Calculated properties

Task: estimate the HSE06@PBE result for the (010) surface of HfZrO4 (Pmmn) (5.4 Å film).
Answer: calculated E_gap 4.3 eV

Q: What does HSEsol give for a 2D sheet of SnSb2Te4 (No. 166) (thickness of 2 layers)?
A: The calculated E_gap is 0.5 eV.